Calculated properties

PBEsol run on ZrRhBi (F-43m), +1% biaxial strain in the (001) plane (remark: doubtful) finished: mean electronic relative permittivity = 19.12, long-wavelength refractive index (mean over directions) = 4.372